{"formula": "InGaSe2", "sg": "P4/mmm", "xc": "revTPSS", "density of states within about 0.2 eV of the Fermi level [states/eV per atom]": 0.395, "mean Fermi velocity [10⁵ m/s]": 7.984}
{"formula": "HfSb", "sg": "P6_3/mmc", "xc": "OFR2", "density of states within about 0.2 eV of the Fermi level [states/eV per atom]": 0.374}
{"formula": "HfNbSe2Te2", "sg": "C2/m", "xc": "rev-vdW-DF2", "density of states within about 0.2 eV of the Fermi level [states/eV per atom]": 0.501}
{"formula": "V2Ru", "sg": "I4/mmm", "xc": "LDA", "density of states within about 0.2 eV of the Fermi level [states/eV per atom]": 0.733, "mean Fermi velocity [10⁵ m/s]": 4.382, "shear modulus (Hill average) [GPa]": 118.3, "Young's modulus (Hill average) [GPa]": 310.4, "elastic constant C11 [GPa]": 465.2, "elastic constant C12 [GPa]": 193.6}
{"formula": "Nb3P2", "sg": "P4/mbm", "xc": "r²SCAN", "density of states within about 0.2 eV of the Fermi level [states/eV per atom]": 0.621}
{"formula": "UAl2", "sg": "Fd-3m", "case": "+3% uniaxial strain along [001]", "xc": "HSE06", "density of states within about 0.2 eV of the Fermi level [states/eV per atom]": 0.325, "spin polarisation near the Fermi level [%]": -18.20, "largest spin moment on one atom [μB]": 2.538}
{"formula": "Cr8Al", "sg": "I4/mmm", "case": "uniaxial strain ∥ [001]: -1%", "xc": "MS2", "density of states within about 0.2 eV of the Fermi level [states/eV per atom]": 0.657}
{"formula": "TaN", "sg": "P-62m", "xc": "rev-vdW-DF2", "density of states within about 0.2 eV of the Fermi level [states/eV per atom]": 0.094}